Simulation summary

* Si(100)-(2×1), with one OH and one H on each dimer, and every OH on the same side of the row versus methylated amorphous SiO2 (a model of SiOCH), with 2.8 Si-CH3 and 1.4 OH per nm², initial uptake of tricarbonyl(2,3-dimethylbutadiene)ruthenium with no inhibitor, precursor gas at 10 Pa: transition-state theory on HSE06-D3(BJ)//r2SCAN+rVV10 (no better than guessing on published processes) (remark: r2SCAN+rVV10 missed its lab check on sticking probabilities; first steps on ideal surfaces, not a film's selectivity; one patch of a glass that a learned potential made; the slab may have a lower form; this approach missed its lab check on selectivity; uptake on SiOCH may be too low) log10 of the adsorption rate ratio hydroxylated Si/SiOCH at 150 °C -1.6